amorphous In-Ga-Zn oxide (In:Ga:Zn = 1:1:2), O atom (of a hydroxyl; neighbours Zn at 2.05 Å (which has 5 O), Zn at 2.06 Å (4 O), In at 2.37 Å (5 O); H at 0.966 Å; 0.97 Å from the defect) at interstitial H (charge +1; as a hydroxyl; nearest metals Zn at 2.5 Å, Zn at 2.6 Å, In at 2.8 Å, Zn at 2.8 Å and Zn at 2.9 Å) by DFT (r2SCAN) (remark: not checked against measurements; a learned potential made the glass; without the cell's charged background, about 0.2 eV higher per unit of positive charge; with the core hole its sign may differ) => initial-state O 1s core-level binding energy shift relative to the O average in the defect-free film 1.07 eV, defect-induced initial-state shift in the O 1s binding energy of the same atom 1.82 eV
ethanol adsorbed on clean Ta(110), coverage 0.81 per nm², reacted: split into C2H5O (on Ta) and H (on Ta), 1 O-H bond opened by r2SCAN+rVV10 (remark: this method missed its lab check; other products may be lower) => energy change on reactive adsorption of the gas-phase molecule (negative if exothermic) -3.86 eV
gas-phase dissociative electron attachment e⁻ + SiMe2(NiPr2) → SiMe2 + NiPr2⁻ by PBE0-D3(BJ)//ωB97X-D3(BJ) (remark: not checked against measurements) => thermodynamic threshold energy at 0 K 2.22 eV
Co(CH2CHCH2)(CO)3 adsorbed on (100)-oriented CoSi with Co/Si termination after predeposition of 14.1 Si atoms/nm², surface cell area 1.56 nm² by RPBE//rev-vdW-DF2 (remark: the same calculation in rev-vdW-DF2 missed its lab check on clean surfaces; an adsorbed state may be short-lived; it binds differently on the clean surface) => change in E_ads with respect to the pristine surface (positive = less strongly bound) 0.46 eV
vacant N site near the interface of SiO2 on Si3N4, within a-Si3N4, 0.7 Å beyond interface 1, first shell of 3 Si by hybrid DFT (HSE06) (remark: one site in one model; the defect moves or rebonds away from this site; this method missed its lab check) => effective correlation energy U (negative for negative-U behavior), charge state 0 -0.66 eV
intermediate in the aqueous cleavage of the P-O bond of PO(OH)2-OSi(OH)3 (a cluster model of phosphosilicate glass) by HF, 3 further explicit waters, etchant at 1 mol/L, associative path; at this point: adduct by B3LYP-D4/C-PCM => d(P–O) for the bond to the leaving group 1.648 angstrom, interatomic distance between P and F in the new bond 1.703 angstrom, new bond–leaving group bond angle 179 °
amorphous InGaO_x (In/Ga = 1/5), 12 In atoms, defect-free, melt-quenched sample 2 by DFT (r2SCAN) (remark: not checked against measurements; a learned potential made the glass) => SD over atoms of the In 1s chemical shift (initial state) 0.22 eV, minimum initial-state ΔBE(In 1s) referenced to the average BE -0.42 eV, highest initial-state In 1s binding energy minus the mean for the same atoms 0.40 eV
W native oxide, modeled as a-WO3 with 4.1 OH/nm², reaction Hf(MeCp)2Me(OMe) → Hf(MeCp)2(OMe)* + Me* (Hf(MeCp)2Me(OMe) = methoxo(methyl)bis(methylcyclopentadienyl)hafnium), 1.46 nm² supercell by optB88-vdW//r2SCAN+rVV10 (remark: r2SCAN+rVV10 missed its lab check on barriers; a lower path may exist; one patch of a glass that a learned potential made) => activation energy from the adsorbed state 1.31 eV, ΔE‡ relative to the separated reactants -0.23 eV
the reaction SiHOC(CH3)(CHC(CH3)(O))* → acac* + SiH* on Ir(211), acac: acetylacetonate by RPBE//rev-vdW-DF2 (remark: not checked against measurements) => reaction energy relative to isolated adsorbed species, without coadsorbate interactions -0.79 eV
gaseous C9H27ClGe4 (SMILES [CH3][Ge]([CH3])([CH3])[Ge]([Cl])([Ge]([CH3])([CH3])[CH3])[Ge]([CH3])([CH3])[CH3]), from the crystal with space group Pa-3, 8 formula units per primitive cell, hypothetical packing copied from the Si analogue by rev-vdW-DF2 => μ 2.79 D, ⟨Ge–Cl⟩ 2.245 angstrom, ⟨Ge–C⟩ 1.970 angstrom, mean Ge-Ge bond length 2.444 Å
MgO (magnesium oxide) in Fm-3m, no. 225, (H_{i} + H_{i}) complex, charge +1, spin 1/2, about D2h symmetry, nucleus: Mg with 6 O at 2.06 to 2.14 Å and 1 H at 2.31 Å, 2.14 Å from the atom with the most spin, mean of 4 alike by DD-PBE0 on HSE06 geometries (remark: this charge is never the stable one) => ²⁵Mg quadrupolar coupling constant C_Q 1.64 MHz, spin density integrated over the atom's Voronoi cell -0.002 electrons
low-density amorphous structure of InGaZnO4 at 4.75 grams per cubic centimetre, O atom (bonded to 1 In, 1 Ga and 2 Zn; 3.30 Å from the defect) at interstitial H (charge -1; as H on metal; nearest metals Ga at 1.7 Å, Zn at 1.7 Å, Zn at 3.4 Å, In at 3.6 Å and Zn at 3.6 Å) by DFT (r2SCAN) (remark: such values missed their lab check; a learned potential made the glass; usually not the lowest form at this charge; the sign means little, as η is near 1) => ¹⁷O quadrupole coupling constant (C_Q) -3.13 MHz, quadrupolar asymmetry parameter η_Q 0.99
P42/nmc-phase ZrO2 with 6.25% Si on the cation sublattice, dopants filling neighbouring cation planes one by one, the planes normal to the b axis of the polar phase, unstrained Zr30Si2O64 supercell by hybrid DFT (HSE06) (remark: the same calculation in r2SCAN+rVV10 missed its lab check) => mean strain-clamped static permittivity, electronic plus ionic 38.0, minimum principal static dielectric constant (clamped, constant strain) 22.5, second-largest principal static permittivity at constant strain 40.9, maximum principal value of the clamped static dielectric tensor (constant strain) 50.6
wurtzite AlN with Mg replacing Al at the 180° domain wall on (10-10), zigzag IDB* under +2% biaxial strain normal to the polar axis, one defect in charge state -1 per 93 Å² of boundary by r2SCAN+rVV10 (remark: not checked against measurements; uncorrected for its images' field, which can attract the wall) => energy of attraction between the defect and the domain wall (negative if they repel) 0.113 eV, absolute energy difference between the two domains 0.000 eV
the reaction SiI* → I* + Si* on Si-terminated NiSi2(111) by harmonic transition-state theory on RPBE//rev-vdW-DF2 (remark: the saddle is mainly another motion than the bond's breaking) => log10(k_1/s⁻¹), forward step, T = 200 °C 8.4, log10(k_1/s⁻¹), forward step, T = 300 °C 9.1, log10(k_1/s⁻¹), forward step, T = 400 °C 9.6, log10 of the reverse reaction rate per site in s⁻¹ at unit coverages and 300 °C 5.2
loss of one H atom from adsorbed CHNH2 to the surface, forming CHNH* and H*, on Si-terminated Mo3Si(110) by rev-vdW-DF2 (remark: not checked against measurements) => reaction energy relative to isolated adsorbed species, without coadsorbate interactions 0.34 eV
gas-phase reaction Mo(EtCp)2H2 → Mo(EtCp)2H + H by a collision-limit estimate on ωB97M(2)//PBE0-D3(BJ) (remark: not checked against measurements) => log10 of the upper-bound first-order rate constant (s⁻¹) in the high-pressure limit at 200 °C -15.0, log10 of the upper-bound first-order rate constant (s⁻¹) in the high-pressure limit at 300 °C -9.4, log10 of the upper-bound first-order rate constant (s⁻¹) in the high-pressure limit at 400 °C -5.5
gas-phase reaction Al(NHMe)3 → AlH(NHMe)2 + HN=CH2 by PBE0-D3(BJ) => magnitude of the imaginary vibrational frequency at the first-order saddle point 404 cm⁻¹, d_TS(C-H), breaking bond 1.925 angstrom, d_TS(Al-N), breaking bond 2.012 angstrom, d_TS(Al-H), forming bond 1.687 angstrom
the gas-phase dissociative ionization e⁻ + Ge(OH) → Ge⁺ + OH + 2 e⁻ by PBE0-D3(BJ)//ωB97X-D3(BJ) (remark: not checked against measurements) => thermodynamic threshold energy at 0 K 11.97 eV
RhAl (rhodium aluminide) in Pm-3m, no. 221, Cl_{i} migration, HCl and H2 partial pressures of 1 bar each, dilute-solution approximation, compound formation neglected by RPBE + harmonic transition-state theory on rescaled r2SCAN geometries and vibrations (remark: not checked against measurements; the small cell strains the interstitial, raising its energy; the small cell strains the saddle, raising its energy) => log10 P (permeability in atoms/m/s, T = 100 °C) -92.3, log10 P (permeability in atoms/m/s, T = 400 °C) -43.4, log10 P (permeability in atoms/m/s, T = 800 °C) -20.7
gas-phase reaction Al(N(CH3)2)2(dmap) → Al(N(CH3)2)(dmap) + N(CH3)2, dmap: 1-dimethylamino-2-propoxide by ωB97M(2)//PBE0-D3(BJ) (remark: not checked against measurements) => reaction enthalpy Δ_rH at T = 298 K 400.3 kJ mol⁻¹
the reaction CH3NC(CH2)N* → CH2CN* + CH3N* on Al-terminated RuAl(100) by RPBE//rev-vdW-DF2 => activation barrier relative to the adsorbed reactant 1.18 eV
Ti2PbC in P63/mmc by RPBE + Boltzmann transport (remark: the same calculation in r2SCAN missed its lab check) => λ_a at 295 K, electron mean free path from (ρλ)_a/ρ_ph,a 6.22 nm, EMFP at 295 K, ∥ c (ρλ product / phonon-limited resistivity) 5.90 nm, current-weighted average electronic mean free path in the a direction at 295 K 6.84 nm, current-weighted average electronic mean free path in the c direction at 295 K 6.45 nm
single gas-phase pair of neutral Tc and Bi atoms, lowest-lying state found, classical elastic scattering, repulsive part of the interaction, vs. relative kinetic energy by scalar-relativistic PBE0 (remark: not checked against measurements) => momentum transfer cross-section σ_mt at a collision energy of 100 eV 5.83 Å², momentum transfer cross-section σ_mt at a collision energy of 300 eV 3.75 Å², momentum transfer cross-section σ_mt at a collision energy of 1000 eV 2.13 Å², momentum transfer cross-section σ_mt at a collision energy of 3000 eV 1.19 Å²